Simulation summary

formula  space group  system  method  remark  result  expt.
HfGeO4  Cmmm  (100) surface, 16.5 Å film  DFT (PBE)  -  surface energy 0.83 J/m2  -
Al3SbP2  Cc  neutral Sb-on-Al antisite (site 1 of 3), 36-atom cell, from the pure elements  PET-OMat-S (machine-learned potential)  -  formation energy 2.19 eV  -
Mn2STe(11-20)  R3m, #160  d_slab = 4.2 Å  DFT (PBE)  -  largest spin moment on one atom 4.355 μB  -
indium monotelluride  P63/mmc, #194  nanosheet, 3 monolayers  hybrid DFT (HSE06)  -  ionization potential 5.20 eV  -
YScTa2O8  P1  -  hybrid DFT (HSE06)  -  computed band gap 5.11 eV  -
Mo2SeS3  -  nanosheet  DFT (PBE)  doubtful  ionization potential 5.53 eV  -
CsRbO2(100)  Imm2, #44  d_slab = 8.4 Å  PBE+D4  -  computed band gap 0.85 eV  -
Cs2LiIrC6N6  Fm-3m  K substituting for Cs, 1 in 4  PET-MAD-S 1.6 (machine-learned potential)  -  substitution energy 0.59 eV  -
BeSiCTe  R3m  sheet, 3 layers  DFT (LDA)  -  density of states within about 0.2 eV of the Fermi level 0.179 states/eV per atom  -
cesium chloride  -  slab model of the (110) surface, around 8 angstroms thick, outermost cesium swapped out for thallium  DFT (PBE)  -  electron affinity 3.70 eV  -
NbWO4(010)  Cmmm, #65  d_slab = 14.1 Å  DFT (PBEsol)  -  density of states within about 0.2 eV of the Fermi level 0.489 states/eV per atom  -
Li3TlTe3  Pm-3m, #221  -  DFT (PBEsol)  doubtful  density of states within about 0.4 eV of the Fermi level 0.347 states/eV per atom  -
Y3ICl2  -  nanosheet  DFT (PBEsol)  -  work function 4.57 eV  -
SnGeSeTe(11-20)  R3m, #160  d_slab = 8.3 Å  hybrid DFT (HSE06)  -  ionization potential 4.86 eV  -
InGaPAs  I212121, #24  Cd_In, doped with 25% cadmium  DFT (r2SCAN)  -  lattice constant a 5.761 Å; lattice constant b 5.764 Å; lattice constant c 11.57 Å; mean distance from the doped site to its 4 nearest neighbours 2.588 Å; change in volume per atom -0.333 %  -
tetragonal zirconia(100)  -  d_slab = 10.8 Å  DFT (LDA)  -  ionization potential 6.13 eV  -
MoSSe  P3m1, #156  In_Mo (site 1 of 4), 1 in every 12 substituted  PBE+D3(BJ)  -  substitution energy 4.42 eV  -
CdHg2Se3  P3m1  neutral Hg-on-Se antisite (next to 4 Hg), 24-atom cell  hybrid DFT (HSE06)  -  computed widest gap near the Fermi level 0.722 eV; computed gap between filled and empty levels 0.185 eV  -
BaSrHf2O6  Cmmm, #65  neutral Sr_i, 30-atom supercell, referenced to the pure elements  DFT (PBE)  -  formation energy 6.39 eV  -
SnGeO4  Cmmm  (100) surface, 12.9 Å film  revTPSS  -  ionization potential 8.03 eV  -
HfNbC2(110)  P4/mmm, #123  d_slab = 9.1 Å  DFT (r2SCAN)  -  density of states within about 0.2 eV of the Fermi level 0.223 states/eV per atom  -
wurtzite gallium nitride  P63mc, #186  -  DFT (LDA)  -  computed band gap 1.71 eV  band gap = 3.44 eV (direct)
PtSnSe  P213  As substituting for Sn, 1 in 8  DFT (PBEsol)  -  computed gap between filled and empty levels 0.000 eV  -
TaTiRu2(110)  P4/mmm, #123  d_slab = 6.6 Å  DFT (PBEsol)  -  work function 4.67 eV  -